First-principles data

MnAgSe<sub>2</sub> (11-20) in P-3m1, No. 164, 5.6 Å slab / r²SCAN / E<sub>vac</sub> − E<sub>F</sub> 5.46 eV
AlZnBaSi<sub>2</sub> in I-4m2, No. 119, neutral Ba vacancy, 25-atom simulation cell, with respect to the elemental phases / AM05 (remark: doubtful: it includes the strain energy of another functional's geometry) / defect formation energy 2.49 eV
InZr<sub>3</sub>N<sub>2</sub> in P6<sub>3</sub>/mmc, No. 194 / DFT-LDA / D(E) averaged from about 0.4 eV below to about 0.4 eV above E<sub>F</sub> 0.501 states/eV per atom
In<sub>2</sub>YRbI<sub>6</sub> in R3, No. 146 / DFT-LDA / E<sub>f</sub> -1.30 eV atom⁻¹